amorphous In2O3, In atom (bonded to 5 O; to 6 O without the defect; 2.52 Å from the defect) at interstitial H (charge +1; as a hydroxyl; nearest metals In at 2.5 Å, In at 2.6 Å, In at 2.7 Å, In at 2.7 Å and In at 2.7 Å) by r²SCAN (remark: such values missed their lab check, which had only other elements; a learned potential made the glass) → nuclear quadrupole interaction constant C_Q(¹¹⁵In) 184 MHz, electric field gradient asymmetry parameter 0.67